Calculated properties

CoFe (space group Pm-3m), +1% [111] uniaxial strain by MACE-MPA-0 (machine-learned potential) → E_strained − E_unstrained 1.265 meV atom⁻¹, axial stress under uniaxial loading (tensile positive) 3.452 GPa
BiSb3Te6 (space group Pm), -1% [010] uniaxial strain by PBE+D3(BJ) → E_strained − E_unstrained 0.517 meV atom⁻¹, axial stress under uniaxial loading (tensile positive) -0.509 GPa
ordered Hf0.5Ti0.5SSe, two-dimensional (2D) nanosheet, -1.6% in-plane biaxial strain by r2SCAN → E_strained − E_unstrained 6.045 meV atom⁻¹, mean in-plane stress (σ_xx + σ_yy)/2 (negative in compression) -1.664 N/m
SiH (space group P-3m1), -1% biaxial strain in the (0001) plane by rev-vdW-DF2 → E_strained − E_unstrained 1.497 meV atom⁻¹, average of the two in-plane principal stresses (tension taken as positive) -1.427 GPa
W4S3Se2Te3 (space group Pm), +3% biaxial strain in the (001) plane, other dimensions held by r²SCAN+rVV10 (remark: doubtful: two programs disagree under rev-vdW-DF2) → E_strained − E_unstrained 27.23 meV atom⁻¹
brookite (TiO2), biaxial ε_∥ = +0.8%, (010) plane by MACE-MPA-0+D3(BJ) (machine-learned potential) → E_strained − E_unstrained 1.114 meV atom⁻¹, average of the two in-plane principal stresses (tension taken as positive) 2.033 GPa
α-Si3N4 (space group P31c), -1.5% [0001] uniaxial strain by PET-MAD-S 1.6 (machine-learned potential) → E_strained − E_unstrained 2.966 meV atom⁻¹, axial stress under uniaxial loading (tensile positive) -6.072 GPa
WTi2 (space group I4/mmm), biaxial ε_∥ = +0.75%, (001) plane by EAM (force field) → E_strained − E_unstrained 0.887 meV atom⁻¹, average of the two in-plane principal stresses (tension taken as positive) 1.149 GPa
Be2YNbSi2 (space group P-3m1), +2% biaxial strain parallel to (0001), zero out-of-plane strain by MACE-MPA-0 (machine-learned potential) → E_strained − E_unstrained 11.56 meV atom⁻¹, average of the two in-plane principal stresses (tension taken as positive) 5.912 GPa
Al5GaP6 (space group P31m), -0.8% biaxial strain in the (0001) plane by r²SCAN+D3(BJ)-ATM → E_strained − E_unstrained 1.709 meV atom⁻¹, average of the two in-plane principal stresses (tension taken as positive) -1.708 GPa
θ-Al2O3, -1.6% [010] uniaxial strain by rigid-ion Morse (force field) → E_strained − E_unstrained 2.303 meV atom⁻¹, axial stress under uniaxial loading (tensile positive) -5.235 GPa
Sr2ZrSnO6 (space group I4/m), +0.75% biaxial strain in the (100) plane by rigid-ion Morse (force field) → E_strained − E_unstrained 1.490 meV atom⁻¹, average of the two in-plane principal stresses (tension taken as positive) 2.285 GPa
Hf5NbN6 (space group C2/m), +2% uniaxial strain along [100] by MACE-MPA-0 (machine-learned potential) → E_strained − E_unstrained 4.267 meV atom⁻¹, axial stress under uniaxial loading (tensile positive) 5.764 GPa
GeSb2Te4 (space group R-3m), +1% uniaxial strain along [1-100] by SevenNet-l3i5 (machine-learned potential) → E_strained − E_unstrained 0.036 meV atom⁻¹, axial stress under uniaxial loading (tensile positive) 0.084 GPa
Sn3Bi2 (space group Pn-3m), +3% [111] uniaxial strain by MACE-MPA-0 (machine-learned potential) → E_strained − E_unstrained -0.305 meV atom⁻¹, axial stress under uniaxial loading (tensile positive) -0.101 GPa
Ta3C2Si (space group P63/mmc), -0.5% biaxial strain in the (0001) plane by PET-OMat-S (machine-learned potential) → E_strained − E_unstrained 0.752 meV atom⁻¹, average of the two in-plane principal stresses (tension taken as positive) -1.889 GPa
Li2Ni3Ga (space group R-3m), biaxial ε_∥ = +2%, (10-10) plane by PET-OMat-S (machine-learned potential) → E_strained − E_unstrained 5.766 meV atom⁻¹, average of the two in-plane principal stresses (tension taken as positive) 3.447 GPa
monoclinic HfO2 (space group P2_1/c), +2.4% axial strain along [010] at fixed cross-section by PBE (remark: doubtful) → E_strained − E_unstrained 7.751 meV atom⁻¹
L12 NiPt3 (space group Pm-3m), -3.6% biaxial strain in the (110) plane by SCAN (remark: doubtful) → E_strained − E_unstrained 15.31 meV atom⁻¹
Sb3O7F (space group Cmmm), biaxial ε_∥ = +2%, (010) plane by PBE (remark: doubtful) → E_strained − E_unstrained 12.28 meV atom⁻¹
Ga6P5As (space group Pmm2), +1.6% biaxial strain parallel to (100), zero out-of-plane strain by GFN1-xTB (tight binding) → E_strained − E_unstrained 5.649 meV atom⁻¹, average of the two in-plane principal stresses (tension taken as positive) 2.401 GPa
GaTe, two-dimensional (2D) nanosheet, uniaxial strain of +3% in the sheet plane, transverse to the shortest primitive vector by SevenNet-l3i5 (machine-learned potential) → E_strained − E_unstrained 4.169 meV atom⁻¹, σ_2D (uniaxial, tensile positive) 1.214 N/m
CdSnO3 (space group C2/m), -3% biaxial strain in the (001) plane by PET-OMAD-S (machine-learned potential) → E_strained − E_unstrained 11.24 meV atom⁻¹, average of the two in-plane principal stresses (tension taken as positive) -4.733 GPa
ordered CaMg1.75Zn0.25 (space group Amm2), biaxial ε_∥ = +2%, (001) plane by LDA (remark: doubtful) → E_strained − E_unstrained 5.119 meV atom⁻¹